an O vacancy near the interface of amorphous SiO2 on amorphous InGaZnO4, 1.2 Å into the amorphous InGaZnO4 from interface 2, total charge +1, reaction: H in the O vacancy → the vacancy + H on a nearby anion by HISS + transition-state theory with a kT/h prefactor (remark: one path at one site in one model; the products have a lower arrangement; not checked against measurements) → log10(k_rev/s⁻¹) with zero-point energy correction at 125 °C 3.7, log10(k_rev/s⁻¹) with zero-point energy correction at 400 °C 7.7
near-interface Si dangling bond (back bonds: 2 Si, 1 O) in HfSiO4 on Si(001), 0.6 Å into the Si from interface 2, the lower (001) face of Si against HfSiO4, total charge 0, reaction: Si• + H2O → Si-OH + H by r2SCAN+rVV10 + transition-state theory with a kT/h prefactor (remark: one path at one site in one model; the bonds that change differ from those named; the released atom ends up bonded, not free; the products have a lower arrangement; not checked against measurements) → log10(k_rev/s⁻¹) with zero-point energy correction at 125 °C 5.0, log10(k_rev/s⁻¹) with zero-point energy correction at 400 °C 8.5
unsaturated bond on a Ga atom bonded to three N atoms, close to the interface of Al2O3 on Al0.25Ga0.75N(0001), 0.9 Å into the Al0.25Ga0.75N from interface 1, the Ga face, (0001), of Al0.25Ga0.75N against Al2O3, total charge 0, reaction: Ga• + H2O → Ga-OH + H by LC-ωPBE + transition-state theory with a kT/h prefactor (remark: one path at one site in one model; the released atom ends up bonded, not free; not checked against measurements) → log10(k_rev/s⁻¹) with zero-point energy correction at 125 °C 5.7, log10(k_rev/s⁻¹) with zero-point energy correction at 400 °C 8.9
Si dangling bond with three Si back-bonds near the SiO2/Si0.75Ge0.25(001) interface, the Si0.75Ge0.25 strained to Si, 0.8 Å into the Si0.75Ge0.25 from interface 2, total charge 0, reaction: Si• + H2O → Si-OH + H by LC-ωPBE + transition-state theory with a kT/h prefactor (remark: one path at one site in one model; the bonds that change differ from those named; the released atom ends up bonded, not free; not checked against measurements) → log10(k_rev/s⁻¹) with zero-point energy correction at 125 °C 0.7, log10(k_rev/s⁻¹) with zero-point energy correction at 400 °C 5.9
V_N near the Si3N4/GaN interface on the polar faces of GaN, 1.4 Å into the amorphous Si3N4 from interface 2, the N face, (000-1), of GaN against Si3N4, total charge +1, reaction: the N vacancy + H2 → 2 H on its cations by HSE06 + transition-state theory with a kT/h prefactor (remark: one path at one site in one model; the bonds that change differ from those named; not checked against measurements) → log10(k_rev/s⁻¹) with zero-point energy correction at 125 °C -0.8, log10(k_rev/s⁻¹) with zero-point energy correction at 400 °C 5.1
Si dangling bond backed by two C and one N near the nitrided SiO2/4H-SiC(11-20) interface, 0.6 Å into the 4H-SiC from interface 1, total charge 0, reaction: Si-F + H2O → Si-OH + HF by RPBE + transition-state theory with a kT/h prefactor (remark: one path at one site in one model; an end point may not be fully relaxed; not checked against measurements) → log10(k_rev/s⁻¹) with zero-point energy correction at 125 °C 9.5, log10(k_rev/s⁻¹) with zero-point energy correction at 400 °C 11.1
SiO2 on Si(001), Si dangling bond (backed by three Si, a model of the Pb1 centre) near the interface, 0.6 Å into the Si from interface 2, total charge 0, reaction: Si-H + NH3 → Si-NH2 + H2 by r2SCAN+rVV10 + transition-state theory with a kT/h prefactor (remark: one path at one site in one model; an end point may not be fully relaxed; more than one step, with one saddle converged; not checked against measurements) → log10(k_rev/s⁻¹) with zero-point energy correction at 125 °C -6.4, log10(k_rev/s⁻¹) with zero-point energy correction at 400 °C 1.7
missing O atom near the interface of amorphous HfO2 with amorphous In3GaZn2O8, 6.3 Å into the amorphous In3GaZn2O8 from interface 2, total charge +1, reaction: H in the O vacancy → the vacancy + H on a nearby anion by HSE06 + transition-state theory with a kT/h prefactor (remark: one path at one site in one model; may include a change elsewhere in the stack; the products have a lower arrangement; not checked against measurements) → log10(k_rev/s⁻¹) with zero-point energy correction at 125 °C -1.4, log10(k_rev/s⁻¹) with zero-point energy correction at 400 °C 4.7
As_2O≡Ga• defect near the interface of Al2O3 on cation-ended In0.5Ga0.5As(001), 0.5 Å into the In0.5Ga0.5As from interface 2, the lower cation-terminated (001) face of In0.5Ga0.5As against Al2O3, total charge 0, reaction: Ga-H + H2O → Ga-OH + H2 by r2SCAN+rVV10 + transition-state theory with a kT/h prefactor (remark: one path at one site in one model; an end point may not be fully relaxed; more than one step, with one saddle converged; the path dips below its end; the products have a lower arrangement; not checked against measurements) → log10(k_rev/s⁻¹) with zero-point energy correction at 125 °C 6.4, log10(k_rev/s⁻¹) with zero-point energy correction at 400 °C 9.3
missing O atom near the interface of amorphous Al2O3 with amorphous InGaZn4O7, 0.7 Å into the amorphous Al2O3 from interface 1, total charge +2, reaction: H in the O vacancy + H on a nearby anion → the vacancy + H2 by HISS + transition-state theory with a kT/h prefactor (remark: one path at one site in one model; the H2 is bound to the site; not checked against measurements) → log10(k_rev/s⁻¹) with zero-point energy correction at 125 °C 2.8, log10(k_rev/s⁻¹) with zero-point energy correction at 400 °C 7.1
a Si dangling bond (backed by two Ge and one O) near the interface of HfO2/SiO2 on Si0.75Ge0.25(001) strained to Si, 0.4 Å into the Si0.75Ge0.25 from interface 4, the lower (001) face of Si0.75Ge0.25 against SiO2, total charge -1, reaction: Si-H → bare Si + H in a nearby bond by HISS + transition-state theory with a kT/h prefactor (remark: one path at one site in one model; the bonds that change differ from those named; the same calculation in HSE06 missed its lab check) → log10(k_rev/s⁻¹) with zero-point energy correction at 125 °C 3.7, log10(k_rev/s⁻¹) with zero-point energy correction at 400 °C 7.7
missing O atom near the interface of amorphous Al2O3 with amorphous In3GaZn2O8, 0.6 Å into the amorphous In3GaZn2O8 from interface 2, total charge 0, reaction: the O vacancy + H2 → 2 H on its cations by r2SCAN + transition-state theory with a kT/h prefactor (remark: one path at one site in one model; more than one step, with one saddle converged; the products have a lower arrangement; a lower spin state wasn't relaxed; not checked against measurements) → log10(k_rev/s⁻¹) with zero-point energy correction at 125 °C 2.2, log10(k_rev/s⁻¹) with zero-point energy correction at 400 °C 6.8